DFT results

- TiTaS4 (P-6m2): PBE+D3(BJ) heat of formation -1.23 eV/atom
- BeCd4Se2Te3 (Cm), -2% uniaxial strain parallel to [001]: DFT (PBEsol) energy relative to the unstrained structure 1.180 meV atom⁻¹, uniaxial tensile stress (negative in compression) -0.614 GPa
- HgI2-type ZnCl2: DFT (LDA) bulk modulus K 41 GPa; vs lab value: ZnCl2 (low-pressure phase): bulk modulus 15.1 GPa
- Sr3GaNbO7 (I4mm), +2% isotropic strain within the (001) plane: DFT (PBEsol) average volume per atom 13.7 Å^3/atom
- Ti2TaRu3 (Cmmm), shear strain of +2.25% between the [001] and [100] directions: DFT (PBEsol) energy relative to the unstrained structure 2.276 meV atom⁻¹, σ_shear 2.211 GPa
- Y2GaAlN4 (Pmm2), on the lattice of In2GaAlN4: DFT (PBEsol) calculated electronic band gap 1.09 eV
- MgScGaO4 (R3m), +0.5% uniaxial strain parallel to [0001]: DFT (PBEsol) avg. transverse strain εT -0.146 %
- ZrGeO4 (R-3m), shear strain of +2.4% between the [1-100] and [0001] directions: DFT (r2SCAN) mean NN distance 1.787 Å, distance from oxygen to the closest atom in its first coordination shell 1.726 Å, d_max from O to its first coordination shell 1.954 Å
- W3Ge2Si4 (Fmm2), +0.8% biaxial strain in the (010) plane: DFT (PBEsol) (remark: doubtful) DOS near EF (about ±0.2 eV) 0.141 states/eV per atom
- Al2Ta3C5 (C2/m): LDA (VWN) DOS near EF (about ±0.2 eV) 0.186 states/eV per atom
- Ba2TiSnO6 (P4/mmm), -3% isotropic strain within the (001) plane: revPBE calculated electronic band gap 2.61 eV
- Cu2ZnSnS4 (I-42m): hybrid DFT (HSE06) calculated minimum direct band gap 1.012 eV
- ordered LaNiGa1.5Al0.5 (Amm2), -1.5% isotropic strain within the (010) plane: DFT (PBEsol) calculated electronic band gap 0.00 eV
- PbSnSTe (Pmmn), +2.4% uniaxial strain parallel to [001]: DFT (PBE) average volume per atom 30.2 Å^3/atom
- NaZnCO3F (P-6m2): GW (G0W0@PBE) calculated electronic band gap 4.54 eV
- CuCoPtNi (Pmmm): DFT (PBEsol) average volume per atom 11.9 Å^3/atom